{"compound": "alpha-Al2O3", "space_group": "R-3c", "system": "Hg on Al's site, charge +1, spin 1, about C3 symmetry, nucleus: Al with 6 O at 1.82 to 1.97 Å, 2.9 Å from the atom with the most spin, mean of 3 alike", "method": "PBEsol on HSE06 geometries", "remark": "the isotropic part lacks core polarization", "isotropic hyperfine parameter a for ²⁷Al [MHz]": -4.87, "b(²⁷Al) = (A∥ − A_iso)/2 [MHz]": 0.26}
{"compound": "wurtzite aluminum nitride", "space_group": "P6₃mc, #186", "system": "Zn–vacancy complex (Zn_Al–V_N), charge -1, spin 1/2, about Cs symmetry, nucleus: Al with 3 N at 1.90 to 1.94 Å, 3.11 Å from the atom with the most spin, mean of 2 alike", "method": "r2SCAN on HSE06 geometries", "remark": "the isotropic part lacks core polarization", "isotropic hyperfine parameter a for ²⁷Al [MHz]": 150, "b(²⁷Al) = (A∥ − A_iso)/2 [MHz]": 16.2}